Computed values

Q: What does r2SCAN give for a complex of a C interstitial and an Al monovacancy in orthorhombic TiAl₂ in Cmmm (vacancy on the 4j Al site, with the a axis shorter than b) (remark: not checked against measurements)?
A: The relative formation energy of C (most stable site = 0) under extreme Al-rich conditions, at which a native defect forms at no energy cost is 2.24 eV, the relative formation energy of C (most stable site = 0) under extreme Ti-rich conditions, at which a native defect forms at no energy cost is 1.47 eV and the E_f − E_f,min for C sites at mid-range chemical potentials is 1.85 eV.